Simulation summary

SevenNet-l3i5 (machine-learned potential) run on Cs2 N2 Se1 Zn3 (P6/mmm) finished: c11 = 82.68 GPa, c12 = 84.64 GPa, c13 = -3.35 GPa, c33 = 24.31 GPa, c44 = -8.12 GPa
SevenNet-l3i5 (machine-learned potential) run on Pd2ScHg (Fm-3m) (remark: doubtful: the cell is unstable against strain in DFT) finished: c11 = 112.9 GPa, c12 = 129.3 GPa, c44 = 39.25 GPa
MACE-MPA-0 (machine-learned potential) run on Hf2 La1 O8 Ta1 (I-4) finished: c11 = 253.4 GPa, c12 = 102.2 GPa, c13 = 95.38 GPa, c33 = 221.9 GPa, c44 = 7.27 GPa
MACE-MPA-0 (machine-learned potential) run on Cu1 Fe1 O6 Sn2 (R3) finished: c11 = 229.1 GPa, c12 = 143.8 GPa, c13 = 95.11 GPa, c33 = 165.4 GPa, c44 = 6.94 GPa
PET-OMat-S (machine-learned potential) run on Cu1 Ni2 Ti1 (Fm-3m) finished: c11 = 142.1 GPa, c12 = 183.5 GPa, c44 = 102.0 GPa
PET-MAD-S 1.6 (machine-learned potential) run on Cu6 Mo1 Nb1 (P-6m2) finished: c11 = 181.6 GPa, c12 = 211.5 GPa, c13 = 119.9 GPa, c33 = 308.4 GPa, c44 = 65.67 GPa
SevenNet-0 (machine-learned potential) run on Au1 In1 Ni1 (P3m1) finished: c11 = 133.7 GPa, c12 = 117.6 GPa, c13 = 96.06 GPa, c33 = 107.8 GPa, c44 = 5.65 GPa
PET-OMAD-S (machine-learned potential) run on Y₂CH₂ (I-4m2) (remark: doubtful: the cell is unstable against strain in DFT) finished: c11 = 70.70 GPa, c12 = 23.12 GPa, c13 = 35.18 GPa, c33 = 93.26 GPa, c44 = -6.10 GPa